First-principles data

Compound & Space group & System & Functional & Remark & Result \\
\hline
NiCo$_{2}$Te$_{6}$ & P$\bar{3}$1m & - & rVV10 & doubtful: the k-mesh, or the interpolation on it, may be too coarse & DOS within ~0.2 eV of E$_{F}$ 0.558 states/eV per atom \\
Sc6Cu5Zn & Cmmm & (010) surface, 6.8 Å film & r2SCAN & doubtful & DOS within ~0.2 eV of E$_{F}$ 0.850 states/eV per atom \\
WNb$_{11}$(001) & Immm & thickness t = 14.7 Å & vdW-DF3-opt1 & - & DOS within ~0.2 eV of E$_{F}$ 1.241 states/eV per atom \\
Al$_{3}$CuAg$_{4}$(110) & P2/m & thickness t = 4.9 Å & HSEsol & - & DOS within ~0.2 eV of E$_{F}$ 0.273 states/eV per atom \\
Ga$_{4}$V$_{2}$Sc(101) & I4/mmm & thickness t = 4.0 Å & r2SCAN+D3(BJ)-ATM & - & DOS within ~0.2 eV of E$_{F}$ 0.864 states/eV per atom \\
Ti$_{4}$O$_{5}$(001) & I4/m & thickness t = 6.2 Å & PBEsol & - & DOS within ~0.2 eV of E$_{F}$ 0.482 states/eV per atom \\
TiVN & P3m1 & - & r2SCAN & - & DOS within ~0.2 eV of E$_{F}$ 0.376 states/eV per atom; mean Fermi speed 2.444 10⁵ m/s; isotropic shear modulus μ (Hill approximation) 127.4 GPa; isotropic Young's modulus in the Voigt–Reuss–Hill (VRH) scheme 322.2 GPa; C11 446.4 GPa; C12 130.9 GPa \\
VTi$_{2}$Si$_{3}$(010) & Amm2 & thickness t = 9.3 Å & HSE06 & - & DOS within ~0.2 eV of E$_{F}$ 0.445 states/eV per atom \\
L12 InAg$_{3}$(111) & - & thickness t = 4.8 Å & r2SCAN & doubtful: the k-mesh, or the interpolation on it, may be too coarse & DOS within ~0.2 eV of E$_{F}$ 0.162 states/eV per atom \\
Fe$_{2}$SrNAs(100) & Cmcm & thickness t = 7.7 Å & PBEsol & - & DOS within ~0.2 eV of E$_{F}$ 0.859 states/eV per atom; spin polarisation in the vicinity of the Fermi level -35.81 %; largest atomic spin magnetic moment 1.179 μB \\
Mg$_{2}$CaBa$_{3}$(110) & P4/mmm & thickness t = 9.0 Å & HISS+SOC & - & DOS within ~0.2 eV of E$_{F}$ 1.155 states/eV per atom \\
bcc Fe & Im-3m & (110) surface, 5.9 Å film & PBEsol+SOC & - & DOS within ~0.2 eV of E$_{F}$ 1.181 states/eV per atom; largest atomic spin magnetic moment 2.532 μB; magnitude of the largest atomic orbital magnetic moment 0.052 μB \\
HgCs$_{2}$F$_{6}$ & Fm$\bar{3}$m & - & r2SCAN & doubtful: the cells may be in different spin or electronic states, so their differences needn't come from the stated change & DOS within ~0.2 eV of E$_{F}$ 1.124 states/eV per atom \\
ZnSc$_{6}$Te$_{2}$(10$\bar{1}$0) & P$\bar{6}$2m & thickness t = 20.0 Å & PBEsol & - & DOS within ~0.2 eV of E$_{F}$ 1.227 states/eV per atom \\
Pd5Au2Sb & I4/mmm & (100) surface, 6.1 Å film & r2SCAN & - & DOS within ~0.2 eV of E$_{F}$ 0.533 states/eV per atom \\
CuHf$_{2}$Ge$_{2}$ & C2/m & - & r2SCAN & - & DOS within ~0.2 eV of E$_{F}$ 0.374 states/eV per atom \\